Calculations on LiGe2Cl3 (P-3m1) with r²SCAN+D4 yield a magnetic moment of 0.00 μB/atom. Calculations on YRhSi3 (I4mm) with phonons alone in r²SCAN, at 300 K yield a r2SCAN electron mean free path at 300 K of 7.1 nm. Calculations on Ni7Ga5 (Immm) with DFT-r2SCAN yield a calculated electronic band gap of 0.00 eV. Calculations on Mg9AgSi5 (I-4) with DFT-r2SCAN yield a V/N of 20.9 Å³ per atom. With DFT-r2SCAN, we obtain for TiMnGe (Pnma) a root mean square Fermi velocity of 1.79 10⁵ m/s and a difference in squared plasma frequency (majority spin minus minority spin) of 0.0 eV². Calculations on LiBaSb (P63/mmc) with DFT-r2SCAN yield a high-frequency dielectric constant of 8.48, a lowest zone-center optical phonon frequency of 64 cm⁻¹, a maximum zone-center phonon frequency with LO-TO splitting of 341 cm⁻¹ and an average polar-mode frequency ⟨ω⟩ of 83 cm⁻¹. Calculations on LiYSb2 (P4/nmm) with DFT-PBEsol yield a ρ(300 K) for 8 nm × 8 nm wire of 46.9 μΩ cm. Calculations on Ca3Hg2 (P4/mbm) with DFT-r2SCAN yield a degree of current spin polarization (negative when minority-spin dominated) of 0.0 %, a smallest principal value of the plasma frequency tensor of 3.80 eV, a largest principal value of the plasma frequency tensor of 4.41 eV, a resistivity × mean free path (ρλ) of 16.8 10⁻¹⁶ Ω m², a resistivity × electron MFP, best axis of 14.7 10⁻¹⁶ Ω m² and a highest ρλ among the transport axes of 18.0 10⁻¹⁶ Ω m².